Task: estimate the r²SCAN+rVV10 result for BaRhBiSb (space group P4/nmm).
Answer: spectral width of the hyperbolic regime 0.46 eV and mean interband ε″ (800–2500 nm) 14

Q: What does DFT (r2SCAN) give for Ca8Rh3Pt2 (space group Cmmm)?
A: The spectral width of the hyperbolic regime is 0.00 eV and the mean interband ε″ (800–2500 nm) is 29.

Q: What does DFT (r2SCAN) give for YGeSe (space group I4/mmm, No. 139)?
A: The spectral width of the hyperbolic regime is 0.76 eV and the mean interband ε″ (800–2500 nm) is 11.

Task: estimate the DFT (r2SCAN) result for Ti4Ge2CO (space group P-3m1, No. 164).
Answer: spectral width of the hyperbolic regime 0.00 eV and mean interband ε″ (800–2500 nm) 43

Q: What does DFT (r2SCAN) give for Sn4ZnRh2 (space group R-3m, No. 166)?
A: The spectral width of the hyperbolic regime is 0.00 eV and the mean interband ε″ (800–2500 nm) is 38.

Q: What does r²SCAN+rVV10 give for BaAu2Bi2 (space group P4/nmm)?
A: The spectral width of the hyperbolic regime is 0.00 eV and the mean interband ε″ (800–2500 nm) is 20.

Q: What does DFT (r2SCAN) give for Y4TeS3 (space group P63/mmc)?
A: The spectral width of the hyperbolic regime is 0.00 eV and the mean interband ε″ (800–2500 nm) is 37.

Task: estimate the DFT (r2SCAN) result for Sc6CuS5 (space group C2/m, No. 12).
Answer: spectral width of the hyperbolic regime 0.00 eV and mean interband ε″ (800–2500 nm) 34

Task: estimate the DFT (r2SCAN) result for Li2Sr3In (space group P-3m1).
Answer: spectral width of the hyperbolic regime 0.00 eV and mean interband ε″ (800–2500 nm) 24

Q: What does DFT (r2SCAN) give for HfTa2Ga (space group Cmcm)?
A: The spectral width of the hyperbolic regime is 0.00 eV and the mean interband ε″ (800–2500 nm) is 39.

Q: What does DFT (r2SCAN) give for GaZn2Au2Ca (space group P-3m1, No. 164)?
A: The spectral width of the hyperbolic regime is 0.00 eV and the mean interband ε″ (800–2500 nm) is 33.

Q: What does r²SCAN+rVV10 give for Bi2PtSr (space group Cmcm, No. 63)?
A: The spectral width of the hyperbolic regime is 0.00 eV and the mean interband ε″ (800–2500 nm) is 31.

Q: What does DFT (r2SCAN) give for CuPd2W (space group P4/mmm, No. 123)?
A: The spectral width of the hyperbolic regime is 0.00 eV and the mean interband ε″ (800–2500 nm) is 43.

Task: estimate the DFT (r2SCAN) result for ScPd3In2 (space group P-3m1).
Answer: spectral width of the hyperbolic regime 0.00 eV and mean interband ε″ (800–2500 nm) 30

Q: What does DFT (r2SCAN) give for CuPd3Sr2As4 (space group P-4m2, No. 115)?
A: The spectral width of the hyperbolic regime is 0.00 eV and the mean interband ε″ (800–2500 nm) is 35.

Task: estimate the DFT (r2SCAN) result for Ga5Sc (space group Cmmm, No. 65).
Answer: spectral width of the hyperbolic regime 0.00 eV and mean interband ε″ (800–2500 nm) 78

Task: estimate the DFT (r2SCAN) result for Zn5Mn3 (space group Cmmm, No. 65).
Answer: spectral width of the hyperbolic regime 0.00 eV and mean interband ε″ (800–2500 nm) 38

Task: estimate the DFT (r2SCAN) result for PtZr5 (space group Cm, No. 8).
Answer: spectral width of the hyperbolic regime 0.00 eV and mean interband ε″ (800–2500 nm) 53

Task: estimate the DFT (r2SCAN) result for Zn3Pt2Y (space group P6/mmm, No. 191).
Answer: spectral width of the hyperbolic regime 0.00 eV and mean interband ε″ (800–2500 nm) 25

Task: estimate the DFT (r2SCAN) result for AgZrSi (space group P-6m2, No. 187).
Answer: spectral width of the hyperbolic regime 0.00 eV and mean interband ε″ (800–2500 nm) 31

Q: What does DFT (r2SCAN) give for Ca2Zn12Ga5 (space group R-3m)?
A: The spectral width of the hyperbolic regime is 0.00 eV and the mean interband ε″ (800–2500 nm) is 83.

Q: What does DFT (r2SCAN) give for NiHfBC (space group P4/nmm, No. 129)?
A: The spectral width of the hyperbolic regime is 0.00 eV and the mean interband ε″ (800–2500 nm) is 21.

Task: estimate the DFT (r2SCAN) result for Ga4In3Mg (space group C2/m, No. 12).
Answer: spectral width of the hyperbolic regime 0.00 eV and mean interband ε″ (800–2500 nm) 84

Q: What does DFT (r2SCAN) give for SnPd3La4 (space group Pmm2, No. 25)?
A: The spectral width of the hyperbolic regime is 0.00 eV and the mean interband ε″ (800–2500 nm) is 31.

Q: What does DFT (r2SCAN) give for Sr2Mg2Pd (space group C2/c)?
A: The spectral width of the hyperbolic regime is 0.00 eV and the mean interband ε″ (800–2500 nm) is 38.

Q: What does DFT (r2SCAN) give for Zn2PtLa5 (space group Pbam, No. 55)?
A: The spectral width of the hyperbolic regime is 0.00 eV and the mean interband ε″ (800–2500 nm) is 50.

Q: What does DFT (r2SCAN) give for Ga2RuNiCa (space group I-4m2, No. 119)?
A: The spectral width of the hyperbolic regime is 0.00 eV and the mean interband ε″ (800–2500 nm) is 36.

Task: estimate the r²SCAN+rVV10 result for La5Se5S2 (space group C2/m, No. 12).
Answer: spectral width of the hyperbolic regime 0.28 eV and mean interband ε″ (800–2500 nm) 2.8

Task: estimate the DFT (r2SCAN) result for AuPd3La2Si4 (space group P-4m2, No. 115).
Answer: spectral width of the hyperbolic regime 0.00 eV and mean interband ε″ (800–2500 nm) 27

Task: estimate the DFT (r2SCAN) result for ZnCu2Ni5 (space group I4/mmm, No. 139).
Answer: spectral width of the hyperbolic regime 0.00 eV and mean interband ε″ (800–2500 nm) 52

Task: estimate the DFT (r2SCAN) result for SrIn5Ga2 (space group Immm).
Answer: spectral width of the hyperbolic regime 0.00 eV and mean interband ε″ (800–2500 nm) 58

Task: estimate the DFT (r2SCAN) result for Mg9La2Ca (space group R-3m, No. 166).
Answer: spectral width of the hyperbolic regime 0.00 eV and mean interband ε″ (800–2500 nm) 46